First-principles data

HSE06 hybrid DFT gives CoPt4Ni [P4/mmm] (+0.75% uniaxial strain along [100]) a calculated energy band gap of 0.0 eV.
HSE06 hybrid DFT predicts that BaSrZnAg [F-43m, #216] has a K_0 of 22 GPa.
HSE06 hybrid DFT gives BaCu2Ni [R3m, #160] a DOS within ~0.2 eV of E_F of 0.400 states/eV per atom and an average Fermi velocity of 6.353 10⁵ m/s.
DFT (PBEsol) predicts that Zr3N2 [R-3m, #166] has a cell volume per atom of 14 Å3/atom.
WC predicts that KF2 [R-3m, #166] has a calculated direct band gap of 1.613 eV.
DFT (PBEsol) predicts that ordered Ba0.5Sr0.5PdZn [P-3m1, #164] has a lowest Γ-point phonon frequency excluding acoustic modes (imaginary reported as negative) of 63.62 cm⁻¹, an ab-plane electron-phonon resistivity at 300 K of 11.91 μΩ·cm, a c-axis resistivity due to electron-phonon scattering at 300 K of 54.94 μΩ·cm, a λ_ep of 0.262 and an electron mean free path λ (300 K) of 12.33 nm.
r2SCAN meta-GGA gives AgInSe2O8 [C2/m] a formation energy per atom of -0.9 eV atom⁻¹.
HSE06 hybrid DFT predicts that In2Si2O7 [C2/m, #12] (+1% [001] uniaxial strain) has a calculated energy band gap of 4.7 eV.
PET-MAD-S 1.6 (machine-learned potential) predicts that NbWV2Ge2 [P4mm] has a cell volume per atom of 15 Å3/atom.
r2SCAN meta-GGA predicts that ordered Cd0.6Zn0.4Te [I-4m2, #119] has a m_h* (harmonic average over directions) of 0.220 mₑ.
r2SCAN meta-GGA predicts that Sc4InGaN6 [C2/m] (remark: without LO-TO splitting) has a top zone-centre optical mode of 639 cm⁻¹.
MACE-MPA-0 (machine-learned potential) predicts that ZrAgGa2 [P4/mmm, #123] has a lowest Γ-point phonon frequency excluding acoustic modes (imaginary reported as negative) of 91.68 cm⁻¹.
DFT-LDA gives Mg4STe3 [Cm] (-1% biaxial strain in the (001) plane) a cell volume per atom of 30 Å3/atom.
SevenNet-0 (machine-learned potential) predicts that ZrTiFe4 [F-43m] has a shear modulus (VRH average) of 52.62 GPa, a VRH-averaged elastic modulus E of 142.2 GPa, a single-crystal elastic constant C11 of 218.4 GPa, a single-crystal elastic constant C12 of 129.4 GPa, a single-crystal elastic constant C44 of 58.83 GPa and a polycrystalline Poisson's ratio ν (Hill average) of 0.351.
DFT-LDA gives AgCr2BiF8 [I422, #97] a maximum site-projected spin moment of 3.403 μ_B.
DFT (PBEsol) gives La2Pt4ZnAg3 [C222, #21] (biaxial ε_∥ = +2%, (100) plane) (remark: without LO-TO splitting) a top zone-centre optical mode of 188 cm⁻¹.
r2SCAN+D3(BJ)-ATM predicts that Rb2Li2ThO4 [C2/m] has an average electron effective mass of 0.49 mₑ.
HISS predicts that Ni2AuAl [P4/mmm, #123] has a DOS within ~0.2 eV of E_F of 0.142 states/eV per atom.
MS0 gives monoclinic As2Te3 a calculated direct band gap of 0.570 eV. Measurements on it find a band gap of 1.0 eV (monoclinic, 0 K).
WC predicts that Ca2In3GaTe8 [Pm] (+3.6% biaxial strain in the (010) plane, other dimensions held) has a calculated energy band gap of 0.9 eV.
BEEF-vdW predicts that RuSn2 [I4/mcm] (+2% biaxial strain in the (110) plane) has a DOS within ~0.2 eV of E_F of 0.693 states/eV per atom, a total energy per atom referenced to zero strain of 9.391 meV/atom and a mean in-plane stress σ_∥ (positive = tensile) of 3.588 GPa.
r2SCAN meta-GGA gives gamma′-Ni3Al [Pm-3m, #221] a total magnetic moment per atom of 0.2 μB/atom. Measurements on Ni3Al (Pm-3m) find a saturation moment per atom of 0.0575 μB (L12).
optB86b-vdW predicts that rutile RuO2 has a DOS within ~0.2 eV of E_F of 0.590 states/eV per atom.
PET-MAD-S 1.6 (machine-learned potential) gives Ti2VMo2 [R-3m, #166] a K_0 of 151 GPa.